Crystal, Space group, Case, Method, Electronic density of states near the Fermi level (within about 0.4 eV) [states/eV per atom]
Zr4NiS8, C2/m, -, r²SCAN+rVV10, 0.328
CaYRhPd, F-43m, "Ni replacing Pd, 1 in 8", HSE06, 0.365